Formula, Space group, Method, Remark, Result
Zn2AgCo, #123, WC, doubtful, electronic density of states near the Fermi level (within about 0.2 eV) 0.521 states/eV per atom
MoHfTi2C4, #10, GGA-PBE, -, ΔHf -0.7 eV per atom